First-principles data

formula; space group; system; method; remark; result
MgBeS2; Cm; -; r²SCAN; -; formation energy -1.37 eV/atom
Zn2NI; Pnma, no. 62; -; r²SCAN; -; highest polar longitudinal frequency 720 cm-1
In2TeSe; P-6m2, no. 187; conduction electrons; r2SCAN + SOC; The undoped crystal's own electrons and holes change the coefficient by 10 μV/K or more up to 10¹⁸ per cm³ at 600 K and up to 10¹⁹ at 900 K, and the second set's often at heavier doping and lower temperature too. Those values hang on the gap, and on giving electrons and holes the same relaxation time. r2SCAN usually makes a gap too narrow. HSE06 gives these bands a gap of 0.59 eV; "Seebeck coefficient at 600 K (doping 1e+18 per cm³) -263 μV/K; Seebeck coefficient at 600 K (doping 1e+19 per cm³) -133 μV/K; Seebeck coefficient at 600 K (doping 1e+20 per cm³) -47 μV/K"
Heusler AlVFe2; -; -; r²SCAN; -; "vibrational free energy (50 K) 54 meV/atom; vibrational free energy (100 K) 53 meV/atom; vibrational free energy (200 K) 46 meV/atom; vibrational free energy (298 K) 29 meV/atom; vibrational free energy (600 K) -59 meV/atom; vibrational free energy (1000 K) -235 meV/atom"
Pd3MgO6; Cmmm, no. 65; -; r²SCAN; -; "highest phonon frequency 747 cm-1; highest longitudinal phonon frequency at gamma 731 cm-1; mean phonon frequency 398 cm-1; Debye temperature of the mean phonon frequency 764 K; widest phonon gap 0 cm-1; zero point energy 74.1 meV/atom"
Cr4GeTe8; F-43m, no. 216; at 300 K; r2SCAN+rVV10; -; "frequency below which heat is carried (50%) 31 cm-1; frequency below which heat is carried (90%) 66 cm-1"
Al2BeS4; I-42m, no. 121; at 600 K; r²SCAN; -; "lattice thermal conductivity 12 W/(m K); isotopically pure lattice thermal conductivity 12 W/(m K); lattice thermal conductivity in 100 nm grains 7.2 W/(m K); lattice thermal diffusivity 5.9 mm²/s; isochoric heat capacity 2.03 MJ/(m³ K); heat capacity weighted anharmonic linewidth percent of frequency 1.3"
ZnCu2SiSeS3; Cm, no. 8; -; r²SCAN; -; theoretical least direct gap 1.44 eV